Calculations on the neutral point defect $\mathrm{Te_{Ti}}$ in hafnium titanium telluride Hf$_2$TiTe$_6$ in R-3, #148 (36-atom cell, μ$_i$ = μ$_i$(pure element)) with HSE06+D3(BJ) (remark: doubtful: it includes the strain energy of another functional's geometry) yield an energy of formation of 2.83 eV. Calculations on the neutral point defect $\mathrm{Vac_{Sn}}$ in intermetallic La$_2$Ga$_2$Sn in P4/mbm, #127 (30-atom cell, μ$_i$ = μ$_i$(pure element)) with HSE06 (remark: doubtful: it includes the strain energy of another functional's geometry) yield an energy of formation of 2.55 eV. With MACE-MPA-0 (machine-learned potential), we obtain for the neutral point defect $\mathrm{Cr_{B}}$ (site 2 of 3) in CrB$_2$ (chromium diboride) in P6$_3$/mmc, #194 (48-atom host supercell, Cr-rich regime) an energy of formation of 4.17 eV. Calculations on a neutral O interstitial in Ta8W in I4/mmm (27-atom cell, W-rich) with optPBE-vdW (remark: doubtful: it includes the strain energy of another functional's geometry) yield an energy of formation of -2.85 eV. Calculations on the neutral point defect $\mathrm{Vac_{I}}$ in ordered ZrI$_{0.5}$Br$_{2.5}$ in Amm2, #38 (32-atom cell, μ$_i$ = μ$_i$(pure element)) with r2SCAN+D3(BJ)+SOC (remark: doubtful: it includes the strain energy of another functional's geometry) yield an energy of formation of 3.65 eV. With AM05, we obtain for the neutral point defect $\mathrm{S_{Ag}}$ in yttrium silver sulfide YAgS$_2$ in P3m1, #156 (36-atom cell, μ$_i$ = μ$_i$(pure element)) (remark: doubtful: it includes the strain energy of another functional's geometry) an energy of formation of 1.46 eV. With HSE06, we obtain for a neutral Zr-on-In antisite in ZrIn2Ga in I4/mmm (36-atom cell, from the pure elements) (remark: doubtful: it includes the strain energy of another functional's geometry) an energy of formation of 0.79 eV. With r2SCAN+rVV10, we obtain for a neutral N interstitial in HfCo4Ag in F-43m (24-atom cell, from the pure elements) (remark: doubtful: it includes the strain energy of another functional's geometry) an energy of formation of 0.53 eV. With HSE06, we obtain for the neutral point defect $\mathrm{Ge_{Ag}}$ in palladium silver germanide Pd$_6$Ag$_2$Ge in P-62m, #189 (27-atom cell, μ$_i$ = μ$_i$(pure element)) (remark: doubtful: it includes the strain energy of another functional's geometry) an energy of formation of -1.54 eV. With r2SCAN, we obtain for a neutral Ar interstitial in CaMgIn in P31m (27-atom cell, from the pure elements) an energy of formation of 3.62 eV. With HSE06+D3(BJ), we obtain for the neutral point defect $\mathrm{Se_{S}}$ (site 3 of 3) in ordered HfS$_{0.6}$SeTe$_{0.4}$ in P3m1, #156 (45-atom cell, μ$_i$ = μ$_i$(pure element)) (remark: doubtful: it includes the strain energy of another functional's geometry) an energy of formation of 0.42 eV. With PBEsol, we obtain for a neutral Pt-on-Cr antisite in CrPt in P4/mmm (32-atom cell, Cr-rich) (remark: not the ground state; doubtful: the cells may be in different spin or electronic states, so their differences needn't come from the stated change) an energy of formation of -3.64 eV.